First-principles data

MACE-MPA-0 (machine-learned potential) gives orthorhombic MnCoPtPd (No. 47) a bulk modulus B0 of 176 GPa.
DFT-PBEsol predicts that Al3PBiSb (P3m1) has a bulk modulus B0 of 56 GPa.